At the HSE06 level, the (100) surface plane of AlN (P42/mnm) (AlN termination above AlN, from the bulk band edges) shows an ionization energy of 6.63 eV. Experimentally, AlN (P63mc) has an ionisation energy of 9.5 eV (air-exposed epitaxial film, unchanged after sputter and anneal, synchrotron ARUPS).
According to r²SCAN with HSE06 band edges, fluorine incorporated on the tellurium sublattice in CuLaTeS (P21/c) (optimal growth conditions for forming the defect) has a formation energy with Fermi level in mid gap of 2.28 eV.
According to r2SCAN, the (100) surface plane of MoIn2O6 (P42/mnm) (O termination above 2 O) has a surface energy of 0.87 J/m².
At the HSE06 level, fluorine incorporated on the selenium sublattice in Mg6SeS5 (C2/m) shows a transition level above valence band (+1/0) of 3.43 eV, a transition level below conduction band (+1/0) of 0.11 eV, a transition level above valence band (0/-1) of 3.43 eV and a transition level below conduction band (0/-1) of 0.11 eV.
At the r²SCAN with HSE06 band edges level, an interstitial hydrogen atom in Zn4SeS3 (P-43m) shows a transition level above valence band (+1/-1) of 1.89 eV and a transition level below conduction band (+1/-1) of 1.14 eV.
At the r²SCAN+rVV10 level, paired Mg-on-Zn and Zn-on-Mg antisites in ZnMgSe2 (I-42d) (charge: 0) shows an energy to exchange two nearby atoms of 0.02 eV.
According to PBE0, Hf on Zr's site next to Sc on Zr's site in monoclinic ZrO2 (P21/c) has a binding energy (positive if they attract) (Hf_Zr(0) + Sc_Zr(0) → Hf_Zr–Sc_Zr(0)) of 0.01 eV and a binding energy (positive if they attract) (Hf_Zr(0) + Sc_Zr(-1) → Hf_Zr–Sc_Zr(-1)) of 0.01 eV.
According to r2SCAN, a substitutionally disordered alloy of Cu0.125Zn0.875WO4 (P2/c) has a mean nearest neighbour distances (Zn–O) of 2.11 Å and a mean nearest neighbour distances (Cu–O) of 2.08 Å.
According to r²SCAN+rVV10 with HSE06 band edges, Ca vacancy in Ba2CaBi2 (Cmc21) (in the growth that favours it most) has a formation energy with Fermi level at valence band top (charge -1) of 2.64 eV and a formation energy with Fermi level at valence band top (charge -2) of 3.16 eV.
According to r2SCAN, the (0001) surface plane of alpha-rhombohedral B (B termination above B and B) has a surface energy of 3.65 J/m².
According to r²SCAN+rVV10, a substitutionally disordered alloy of AgInSe0.2Te1.8 (I-42d) has a mixing energy of 3.2 meV/atom, an interaction parameter of 0.071 eV per shared site, a density of 5.92 g/cm³ and a volume above Vegard's law of -0.1 %.
At the r2SCAN level, germanium on a lattice site adjacent to phosphorus on a lattice site in Si-I shows a lowest energy found relative to the nearest pair (charge +1, 3.85 Å apart) of -0.02 eV, a lowest energy found relative to the nearest pair (charge +1, 4.52 Å apart) of -0.01 eV and a lowest energy found relative to the nearest pair (charge +1, 5.45 Å apart) of -0.01 eV.
At the r²SCAN+rVV10 level, the (0001) surface of GeAs2Te4 (R-3m) (ending in Te over As) shows a cleavage energy of 21.0 meV/Å² and a tensile surface stress averaged over directions of 0.4 N/m.
At the HSE06 level, fluorine incorporated on the oxygen sublattice adjacent to an yttrium-site vacancy in bixbyite Y2O3 (remark: the host may rearrange around F_O–v_Y(+1)) shows a metastable transition level above valence band (+1/0) of 1.84 eV and a metastable transition level below conduction band (+1/0) of 3.82 eV.
At the r²SCAN with HSE06 band edges level, P on As's site in MgSiAsP (I212121) (in the growth that favours it most) shows a formation energy with Fermi level at valence band top (charge +2) of 0.68 eV and a formation energy with Fermi level at valence band top (charge 0) of -0.01 eV.
At the HSE06 level, the (100) surface plane of MoNbCa2O6 (C2/m) (2 O termination above NbMo, from the bulk band edges) shows an electron affinity of 2.52 eV.
At the r²SCAN+rVV10 level, the (001) surface plane of C12H8MnN4S2 (C2/c) (S termination above C and H) shows a moment within spheres of topmost atoms (Mn) of 3.89 μB.
According to r²SCAN+U+rVV10, the (110) surface plane of MnRb2Cl4 (I4/mmm) (a half-occupied layer of Cl termination above Rb2MnCl2, from the bulk band edges) has an electron affinity of 2.16 eV.
According to r²SCAN+rVV10 with HSE06 band edges, O on P's site in Ba2GeP2 (P21/c) (site 4e at 0.24 0.6 0.66, in the growth that favours it most) has a formation energy with Fermi level in mid gap of 1.55 eV.
According to r²SCAN with HSE06 band edges, nitrogen incorporated on the oxygen sublattice in ZrHfO4 (P-1) (2i Wyckoff site with reduced coordinates (0.43, 0.17, 0.34)) (remark: further charges may be stable) has an emission width at 300 K (electron capture at charge 0) of 0.67 eV.
According to r²SCAN with HSE06 band edges, Cd vacancy in Ag2CdSiSe2S2 (C2) (in the growth that favours it most) has a formation energy with Fermi level at valence band top (charge +2) of 1.67 eV, a formation energy with Fermi level at valence band top (charge +1) of 1.61 eV, a formation energy with Fermi level at valence band top (charge 0) of 1.49 eV, a formation energy with Fermi level at valence band top (charge -1) of 2.13 eV and a formation energy with Fermi level at valence band top (charge -2) of 2.53 eV.
At the r²SCAN with HSE06 band edges level, chlorine incorporated on the sulfur sublattice in marcasite FeS2 shows an emission width at 300 K (hole capture at charge 0) of 0.23 eV.
According to r²SCAN+rVV10 with HSE06 band edges, Ga on Se's site in CaGa2Se4 (I422) (in the growth that favours it most) (remark: further charges may be stable) has a formation energy with Fermi level at valence band top (charge +3) of 0.23 eV, a formation energy with Fermi level at valence band top (charge +2) of 0.89 eV, a formation energy with Fermi level at valence band top (charge +1) of 1.62 eV, a formation energy with Fermi level at valence band top (charge 0) of 3.19 eV, a formation energy with Fermi level at valence band top (charge -1) of 4.94 eV and a formation energy with Fermi level at valence band top (charge -2) of 7.59 eV.
According to HSE06, a substitutionally disordered alloy of YMn0.5V0.5O3 (Pnma) has a computed band gap of 1.56 eV.
At the r²SCAN+U level, Mo2Gd2O7 (I41/a) shows a computed band gap of 0.81 eV.
According to HSE06, interstitial H in orthorhombic BiSbSe3 (Pnma) has a transition level above valence band (+1/-1) of 1.20 eV and a transition level below conduction band (+1/-1) of 0.14 eV.
At the HSE06 level, Sn on La's site in La3CuSnSe7 (P63) (remark: further charges may be stable) shows a transition level above valence band (+1/-1) of 0.31 eV and a transition level below conduction band (+1/-1) of 1.87 eV.
At the PBE0 level, carbon incorporated on the silicon sublattice adjacent to titanium incorporated on the silicon sublattice in β-Si3N4 shows a transition level above valence band (+1/0) of 1.15 eV, a transition level above valence band (0/-1) of 3.72 eV, a transition level above valence band (-1/-2) of 4.57 eV and a transition level above valence band (-2/-3) of 5.29 eV.
According to r2SCAN, a substitutionally disordered alloy of Pd0.254Ni0.746 (Fm-3m) has a formation energy of 0.04 eV per atom.
At the r2SCAN level, the (112) surface plane of Co2MoB4 (Immm) (B termination above CoB) shows an outer atoms move out from slab middle (B) of -0.12 Å.
At the r²SCAN+rVV10 level, the (001) surface plane of C6H6Cl2FeN2S2 (C2/c) (S termination above H, from the bulk band edges) shows an electron affinity of 2.66 eV.
According to r²SCAN with HSE06 band edges, an indium-site vacancy in In2Sc4O9 (P-3c1) has a zero phonon line (electron capture at charge -2) of 3.60 eV, a relaxation energy (electron capture at charge -2) of 1.24 eV, a mean phonon energy (electron capture at charge -2) of 62 meV, a lower bound on the Huang Rhys factor (electron capture at charge -2) of 19.9, a classical barrier to nonradiative capture (electron capture at charge -2) of 1.12 eV and an emission peak if radiative (electron capture at charge -2) of 2.36 eV.